Computed values

DFT-LDA gives the (100) surface of LaCuOS [P4/nmm] (7.9 Å film) (remark: doubtful: it includes the strain energy of another functional's geometry) a surface energy of 0.9 J/m².
CHGNet 0.3.0 (machine-learned potential) gives a (101)-oriented L10 NiFe surface (12.4 Å thin film) a surface energy of 1.1 J/m².